Calculated properties

## Nb2Mo2VCr3C4 in I4mm
GGA-PBEsol results
enthalpy of formation: -0.25 eV/atom

## GdCuO₂ in P6₃/mmc, -2% biaxial strain parallel to (0001)
GGA-PBEsol results
largest local spin magnetic moment μ_spin: 6.836 μ_B
ΔE vs. the undeformed cell: 7.398 meV/atom
mean biaxial stress (tension positive): -3.852 GPa